Simulation summary

formula & symmetry & system & method & remark & result \\
\hline
boron arsenide & F-43m, No. 216 & P substituting for B at the B core of a 30° Shockley partial, Burgers vector 1/6⟨112⟩, line along ⟨110⟩, glide plane (111), core structure: glide set, with its core atoms paired along the line, one defect per 13.5 Å of line & r²SCAN & - & d_min(P–X) in bulk, X = any neighboring atom, charge state +2 2.29 Å; Löwdin atomic charge on P in the bulk (q = +2) 0.20 e \\
monoclinic (P21/c) Hf0.5Zr0.5O2 with Sc on 6.25% of the cation sites and H on 3.12% of the anion sites & - & stress-free, one quasi-random Hf15Zr15Sc2O62H2 cell & r²SCAN & not checked against measurements & relative energy (polar Pca2_1 phase = 0) -60.0 meV per formula unit \\
amorphous In-Ga-Zn oxide (In:Ga:Zn = 2:3:1) & - & O atom (bonded to 2 Ga and 1 Zn; to 2 Ga and 2 Zn without the defect; 2.23 Å from the defect) at an O vacancy (charge +2; the missing O was bonded to 1 In and 2 Ga; nearest metals Ga at 2.4 Å, In at 2.5 Å, Ga at 3.4 Å, In at 3.4 Å and Ga at 3.4 Å) & r²SCAN & such values missed their lab check; a learned potential made the glass; includes a lasting rearrangement of the glass; the sign means little, as η is near 1 & ¹⁷O C_Q 4.79 MHz; quadrupole asymmetry parameter η 0.97 \\
non-crystalline In-Ga oxide of metal composition In:Ga = 1:1 & - & O atom (neighbours Ga at 1.89 Å (which has 5 O), Ga at 1.89 Å (4 O), In at 2.10 Å (5 O)), quenched sample no. 6, free of defects, convolved with a 1 eV broadening function, energies calibrated on the observed peak of ZnO & r²SCAN with half a core hole & such values missed their lab check; a learned potential made the glass & O K-edge onset energy (σ = 0.25 Mb) 531.93 eV; center of gravity of the O K-edge absorption from 528 to 548 eV 538.93 eV; oxygen K-edge absorption peak energy (1st of 2 peaks) 534.7 eV; energy position of oxygen K-edge XANES peak 2 of 2 538.4 eV \\
Ir(C2H4)2Cp adsorbed on Ir(111) precovered with 5.6 NH per nm² & - & cell cross-section 1.61 nm^2 & optB88-vdW//rev-vdW-DF2 & the same calculation in rev-vdW-DF2 missed its lab check on clean surfaces; the search may have missed a lower arrangement of the layer; it binds differently on the clean surface & ΔΔE_ads vs. clean surface (positive = weaker binding) 0.03 eV \\
β-gallia & C2/m, No. 12 & Ca_Ga center, Q = +1, S = 1, Ga site, CN 6, avg. d(Ga–O) = 2.00 Å, ~C1 & HSE06 & - & total calcium spin population 0.00 electrons; total gallium spin population -0.04 electrons; total oxygen spin population 2.04 electrons \\
near-interface V_Si at the polar faces of 4H-SiC under nitrided SiO2 & - & 5.8 Å into the 4H-SiC from interface 1, the Si face, (0001), of 4H-SiC against nitrided SiO2, at a site bonded to 4 C & HSE06 & one site in one model; the defect moves or rebonds away from this site; this method missed its lab check & isotropic C-13 hyperfine coupling of the atom with the most spin at charge state 0 55.4 MHz \\
4H-SiC & P63mc & interstitial Ti, 4H polytype, charge +2, 2 unpaired electrons, no free-carrier scattering, 1e20 defects/cm³, averaged over directions & HSE06 (partly with r²SCAN force constants) + T-matrix and Boltzmann transport & the same calculation in r2SCAN missed its lab check on dopants that give free carriers; the defect's scattering is probably a little low; leaves out scattering by the defect's spin or reorientation; from a small supercell, whose images affect the defect strongly & relative decrease in lattice thermal conductivity κL at 300 K 51 %; Δ(1/κ) at 300 K 2.2 m K/kW \\
bixbyite indium sesquioxide & Ia-3, No. 206 & N_O–V_In pair, on In bonded to 6 O at 2.19 Å on average, magnetization 1 μB per cell at charge +1 and 2 μB per cell at charge 0, not the lowest-energy form at charge +1 & DD-r²SCAN + one-dimensional multiphonon theory with HSE06 coupling & one charge is never the lowest (negative U); from an extrapolated curve; other routes probably dominate; such values missed their lab check badly, and real capture can be far faster & electron trapping cross-section at 300 K, direct multiphonon mechanism, trap charge +1 before capture 1.6e-15 cm² \\
amorphous In-Zn oxide (In:Zn = 1:5) & - & O atom (bonded to 1 In and 3 Zn; 3.01 Å from the defect) at an O vacancy (charge +2; the missing O was bonded to 4 Zn; nearest metals Zn at 1.7 Å, Zn at 2.4 Å, Zn at 2.7 Å, Zn at 2.9 Å and In at 3.1 Å) & LAK on r²SCAN geometries & such values missed their lab check; a learned potential made the glass; includes a lasting rearrangement of the glass; the sign means little, as η is near 1 & ¹⁷O C_Q -2.52 MHz \\
SiO2(101) surface (α-cristobalite) bearing 4.9 OH/nm² as single silanols & - & reaction O-SiHMe(OEt)* + O3 → O-SiH(OEt)(OOOMe)* (oxidant's insertion; following O-H* + SiHMe(OEt)2 → O-SiHMe(OEt)* + EtOH; the grafted Si is bonded to one O of the surface), periodic surface cell, 1.63 nm² & transition-state theory on rev-vdW-DF2//r²SCAN+rVV10 & not checked against measurements; a lower path may exist; one determinant describes ozone poorly & common logarithm of the rate constant in s⁻¹ for the adsorbed reactant to cross the barrier at 300 °C 4.3; common logarithm of the rate constant in s⁻¹ for the adsorbed reactant to cross the barrier at 400 °C 5.4 \\
hydroxylated monoclinic HfO2(-111), with 2.3 terminal OH and 2.3 bridging OH per nm², after adding 3.1 HF per nm² & - & one impact of a neutral 25 eV Ar atom, normal incidence, aimed 0.1 Å from the highest Hf atom, on a line passing 0.69 Å from an F 0.3 Å above the top and 0.10 Å from an Hf 1.6 Å below the top, slab at 0 K, at the moment of greatest force on the projectile & r²SCAN & not checked against measurements; one trajectory, not a mean & E_pot relative to the resting slab plus the isolated projectile 7.57 eV \\
Ge(111) surface with each topmost Ge atom bonded to one H atom & - & etch step (*Ge)GeH2(OH) + HF(g) → *GeH + GeH2F(OH)(g) (HF breaking the last Ge-Ge back bond), supercell cross-section 1.25 nm² & RPBE//r²SCAN+rVV10 & r2SCAN+rVV10 missed its lab check on barriers & activation energy from the adsorbed state 1.98 eV; transition-state energy minus the sum of the isolated reactant energies 1.69 eV; Ea,rev (from adsorbed products) 1.76 eV \\
ruthenium monosilicide & Pm-3m, No. 221 & relaxed [111] tensile loading at a fixed hydrostatic pressure of 4 GPa, with the pressurized crystal as the stress and strain reference & r²SCAN & past the first instability in r2SCAN & lowest vibrational frequency of a small supercell strained 10% in tension (rigid translations removed, imaginary shown as negative) -2.15 THz; lowest vibrational frequency of a small supercell strained 17.5% in tension (rigid translations removed, imaginary shown as negative) -4.03 THz \\
antiferrodistortive strontium titanium oxide & - & Os_Ti center, charge +1, spin 3/2, about C1 symmetry, nucleus: Ti with 6 O at 1.87 to 2.04 Å, 3.93 Å from the atom with the most spin, mean of 3 alike & PBEsol on HSE06 geometries & some of the distortion may be the host's own & net unpaired spin inside the atomic Voronoi polyhedron 0.028 electrons \\
an extra Cl atom in amorphous Ru70Ta30 & - & in one cell, at the most stable site, with nearby atoms Ru 2.32, Ru 2.35, Ru 2.46, Ta 2.50, Ta 2.59, Ta 2.62 Å away, without zero-point energy & r²SCAN & not checked against measurements; a learned potential made the glass & solution energy E_sol at the lowest-energy site (per atom, referenced to Cl2 gas) 0.88 eV \\